Computed values

added sulfur atom in amorphous TiN, model-averaged, top saddle of the lowest-energy percolating diffusion path / r2SCAN meta-GGA (remark: a learned potential made the glass) / nearest-neighbour distance of S 1.94 Å / coordination number of S 5